{"compound": "indium gallium oxide (amorphous, 3 In per 1 Ga)", "system": "O atom (bonded to 2 In and 1 Ga at 1.84 to 2.14 Å), defect-free, melt-quenched sample 8", "method": "LAK on r2SCAN geometries", "remark": "such values missed their lab check; a learned potential made the glass", "¹⁷O NMR quadrupolar coupling parameter C_Q [MHz]": 5.73}
{"compound": "non-crystalline In–Ga–Zn oxide with [In]:[Ga]:[Zn] = 4:1:1", "system": "O atom (bonded to 2 In and 1 Ga; to 3 In and 1 Ga without the defect; 2.90 Å from the defect) at an O vacancy holding two H (charge +2; as one H on metal and a hydroxyl; the missing O was bonded to 3 In; nearest metals In at 2.1 Å, In at 2.1 Å, In at 2.2 Å, In at 3.0 Å and In at 3.5 Å)", "method": "r2SCAN", "remark": "such values missed their lab check; a learned potential made the glass; the structure isn't a minimum in HSE06", "¹⁷O NMR quadrupolar coupling parameter C_Q [MHz]": 3.54, "electric-field-gradient (EFG) asymmetry η": 0.88}
{"compound": "bare GaAs(110)", "system": "surface As atom (bonded to 2 Ga, and to O of the adsorbate; 1.3 Å above the adsorbate-free surface's top heavy atom) beside intact adsorbed O3, coverage 0.74 per nm²", "method": "r2SCAN+rVV10", "remark": "at best metastable, as a reacted form is lower; a bond of the surface opens", "shortest As–Ga bond [Å]": 2.48, "As-Ga bond length (max) [Å]": 2.55, "As(surface)-O(adsorbate) bond distance [Å]": 1.90}
{"compound": "amorphous In-Zn oxide (In:Zn = 1:3)", "system": "O atom (neighbours In at 2.11 Å (which has 5 O), In at 2.12 Å (6 O), In at 2.13 Å (3 O); 2.67 Å from the defect) at an O vacancy holding one H (charge -1; as H on metal; the missing O was bonded to 2 In and 2 Zn; nearest metals Zn at 2.1 Å, In at 2.2 Å, In at 2.3 Å, Zn at 2.8 Å and Zn at 3.0 Å)", "method": "HSE06 on r2SCAN geometries", "remark": "such values missed their lab check; a learned potential made the glass; it may ionize in a larger cell; metals trap two of the electrons, and in HSE06 such forms are almost never as stable as charge +1", "¹⁷O NMR quadrupolar coupling parameter C_Q [MHz]": 4.94, "electric-field-gradient (EFG) asymmetry η": 0.60}
{"compound": "Si(111), with one H on each top Si atom, then modified (H replaced by I: 7.8 per nm²)", "system": "recoil ejection of SiI from the surface, kick along the outward normal to the group SiI as a whole, which has 3 Si-Si bonds to the surface and whose Si lies 2.45 Å below the highest atom, 1.15 nm² cell at 0 K", "method": "r2SCAN", "remark": "this method missed its lab check on differences between elements' cohesive energies", "rigid separation energy of neutral SiI from the surface (no atoms relaxed) [eV]": 5.62}
{"compound": "In dangling bond (back-bonded to two P and one O) near the Al2O3/In-terminated InP(001) interface", "system": "0.4 Å into the InP from interface 2, the lower cation-terminated (001) face of InP against Al2O3, total charge +1, reaction: In-H + H on an anion → bare In + H2", "method": "r2SCAN", "remark": "one path at one site in one model; only H's modes are counted; not checked against measurements", "zero-point energy correction to the forward activation energy, with hydrogen [eV]": -0.063, "ΔE_ZPE‡ (forward, D) [eV]": -0.045, "zero-point energy correction to the reverse barrier for hydrogen [eV]": 0.014, "zero-point shift of the backward barrier, ²H [eV]": 0.010, "zero-point energy contribution to ΔE of reaction, with hydrogen [eV]": -0.078, "difference in zero-point energy between products and reactants, with deuterium [eV]": -0.055}
{"compound": "pristine Cu(111)", "system": "surface Cu atom (bonded to 9 Cu, and to Ta of the adsorbate; 0.1 Å above the adsorbate-free surface's top heavy atom) beside the adsorbed product of the step Ta(NMe2)5 → Ta(NMe2)4* + NMe2*, surface coverage 1.14 nm⁻²", "method": "r2SCAN on r2SCAN+rVV10 geometries", "remark": "the product may have lower forms", "initial-state Bader charge of Cu (no core hole) [e]": -0.17, "final-state Bader charge of Cu, including the core-hole charge [e]": 0.28}
{"compound": "bare monoclinic ZrO2(-111)", "system": "reaction ZnEt2 → ZnEt* + Et* (dissociative adsorption), lateral cell size 1.33 nm²", "method": "HSE06-D3(BJ)//r2SCAN+rVV10", "calculated initial band gap Eg of the thin slab with its surface states [eV]": 5.25, "vacuum-referenced highest occupied level of the unreacted slab [eV]": -7.57, "position of the initial slab's lowest empty electronic state relative to E_vac [eV]": -2.32, "calculated thin-slab band gap including surface states with the products adsorbed [eV]": 3.54}
{"compound": "Si-substituted AlSb (F-43m, 3.12% Si occupancy on the Sb site, 5.4×10²⁰ cm⁻³)", "system": "neutral dopants in a periodic supercell, lattice constants fixed at the undoped r2SCAN+rVV10 values, without SOC", "method": "TASK on r2SCAN geometries", "remark": "the same calculation in HSE06 missed its lab check", "optical effective mass of the undoped host at the same hole concentration in the rigid-band approximation [m_0]": 0.409, "unscreened plasma energy of the undoped host in the rigid-band approximation at the same hole concentration [eV]": 1.34}
{"compound": "β-phase Si3N4(0001) with surface densities of 6.0 nm⁻² for fluorine and 6.0 nm⁻² for NH", "system": "etch step (*N)SiF3 + Cl(g) → *N• + SiClF3(g) (Cl• breaking the last Si-N back bond, from the Si side; once the site has reacted with 2 HF), A = 1.50 nm² per surface cell", "method": "HSE06-D3(BJ)//r2SCAN+rVV10 with a ωB97M-V cluster correction", "remark": "r2SCAN+rVV10 missed its lab check on barriers; semilocal DFT tends to lower or remove radicals' barriers; without the halogen atom's spin-orbit coupling", "transition-state energy relative to the separated reactants [eV]": 0.43}
{"compound": "the reaction MoOBr* → MoBr* + O* on Mo/Si-terminated tetragonal MoSi2(110)", "method": "optB88-vdW//rev-vdW-DF2", "remark": "the same calculation in rev-vdW-DF2 missed its lab check; the saddle has no imaginary mode on a rigid slab", "intrinsic activation energy of the surface step, from the adsorbed reactant [eV]": 1.19}
{"compound": "2×1-reconstructed (001) face of Si0.25Ge0.75 otherwise covered with hydrogen", "system": "band of the antisymmetric Si-B stretch of BH2 bonded to two Si (mixed with the motion of the slab's own bonds; one mode per cell) at the reacting site after the step B2H6(g) → BH3* + BH3(g) (at the two atoms of one dimer (bare Si and bare Si)), A_cell = 2.5 nm²", "method": "PBEsol", "remark": "not checked against measurements; the product may have lower forms; rough, from few k-points", "infrared band strength per cell, summed over the two in-plane axes [km/mol]": 53}